DFT results

[r2SCANh] Ag2InGaS4 (I-4): atomic volume = 23.0 Å^3/atom
[strained cells' stresses (r2SCAN)] orthorhombic Cd₂CaO₃ (Cmcm): longitudinal modulus used as AMSET input = 146 GPa
[r2SCAN meta-GGA] hexagonal dinickel germanide (P6₃/mmc): atomic volume = 11.5 Å^3/atom
[r2SCAN+rVV10] orthorhombic AlInSeS₂ (Cmc2₁): heat of formation = -0.95 eV atom⁻¹
[r2SCAN+U] tetragonal CrCuSbO₆ (P4₂nm): calculated density = 6.01 g/cm3, E_compound − E_competing phases = 55 meV atom⁻¹
[HSE06+D3] rhombohedral RhTe₆Br₃ (R3̄c): net magnetization = 0.00 μB per atom
[r2SCAN+U with independent particles and r2SCAN+U's gap] triclinic Ti₃Fe₇O₁₅ (P1̄), gap: own, wavelength: 589, thickness: 50: difference in optical absorption threshold between polarizations = 0.56 eV, absorption coefficient at 589 nm = 3.45 per μm, theoretical maximum solar cell efficiency for a film 50 nm thick = 9.4 %, independent-particle electronic dielectric constant = 6.10
[Boltzmann equation in r2SCAN, with Ho's mass set to 88.9] rhombohedral ScHo₃O₆ (R3̄), temperature: 300, mass of: Ho, mass: 88.9: average lattice thermal conductivity at 300 K (BTE, r2SCAN) with the atomic mass of one element changed = 13.30 W/mK, largest eigenvalue of κ_lat (r2SCAN, phonon BTE, T = 300 K, one element's mass altered) = 13.67 W/mK, r2SCAN BTE phonon thermal conductivity κph in the direction of poorest heat conduction at 300 K, with one element assigned a different mass = 12.57 W/mK, κ_lat anisotropy ratio (max/min) at 300 K from the r2SCAN phonon BTE with mass substitution on a single element = 1.09, orientationally averaged lattice thermal conductivity κl at 300 K with monoisotopic elements and mass substitution on one species (Peierls–Boltzmann equation, r2SCAN) = 13.30 W/mK, mean fractional linewidth ⟨Γ/ω⟩ at T = 300 K from the phonon BTE (r2SCAN, one element assigned a different mass) = 1.37 %
[the Bethe-Salpeter equation (on r2SCAN's bands)] Sc2(SO4)2(SeO4) (Pc): BSE binding energy of the lowest singlet exciton = 1.655 eV, exciton singlet–triplet splitting = 313.8 meV, splitting between the lowest singlet and the first non-dark singlet = 41 meV
[G₀W₀@r2SCAN, before the exciton] MgGa2GeN4 (Pmn21): calculated Eg (G0W0, no excitonic correction) = 3.99 eV
[r2SCAN+rVV10] triclinic Ti₈Li₅O₁₆ (P1): calculated electronic band gap = 0.00 eV
[r2SCAN+rVV10] monoclinic ZnCu₂SiTe₂S₂ (001) surface (C2): specific surface energy = 0.60 J/m2